Within r2SCAN+rVV10, the (101) facet of AlPb2Zr5 (I4/mcm, tetragonal) (7.4 Å film) is found to have a workfunction of 3.61 eV. A sheet of Ca2SCl2 (R-3m) (2 layers) was studied in TASK, where its electron affinity χ equals 2.29 eV. A 2D sheet of GeSbTe3 (R-3, rhombohedral) (1 layer) was studied in HISS, where its electron affinity χ equals 3.99 eV. The (010) facet of Ba6IrO2 (C2/m, monoclinic) (6.5 Å film) was studied in hybrid DFT (HSE06), where its DOS near EF (about ±0.2 eV) equals 0.511 states/eV per atom. The (100) facet of CrIr (Cmmm, orthorhombic) (11.4 Å film) was studied in PBEsol+DMFT, where its long-time d-shell moment in the paramagnet (maximum over sites) equals 3.930 μB and its largest equal-time local magnetic moment of any d shell equals 4.101 μB. FeHf2In (P4/mmm, tetragonal) was studied in hybrid DFT (HSE06) (remark: doubtful), where its average Fermi velocity equals 3.915 10⁵ m/s. A neutral molybdenum vacancy (site 2 of 2) in Mo2NbSe2Te4 (P3m1, trigonal) (36-atom cell) was studied in r2SCAN+rVV10 (remark: doubtful: the cells may differ in a second way, such as a distortion that only some of them made, so their differences needn't come from the stated change), where its DOS near EF (about ±0.4 eV) equals 0.497 states/eV per atom. Within DFT (LDA), a neutral Al vacancy (site 3 of 4) in InAlPSb (Cm) (32-atom cell, from the pure elements) (remark: doubtful: it includes the strain energy of another functional's geometry) is found to have a defect formation energy of 2.75 eV. Within r2SCAN+SOC, Y8SbTe4Se3 (R-3m) is found to have a DOS near EF (about ±0.4 eV) of 0.435 states/eV per atom. Se substituting for O (site 1 of 3) in Mg3V2O8 (Cmce) (1 in 16) was studied in WC (remark: doubtful: it includes the strain energy of another functional's geometry), where its substitution energy E_sub equals 5.06 eV. Within r2SCAN+SOC, the (001) facet of GaTeY2 (Cmcm, orthorhombic) (10.3 Å film) is found to have a DOS near EF (about ±0.2 eV) of 0.678 states/eV per atom. The (100) surface of Cd2ZnSeTe2 (Cmc21) (6.6 Å film) was studied in DFT-PBEsol, where its surface energy per unit area equals 0.30 J/m2.